DFT (PBEsol) run on δ-tungsten mononitride [#187], neutral V_W, periodic cell with 36 atoms finished: DOS within ~0.4 eV of EF = 0.419 states/eV per atom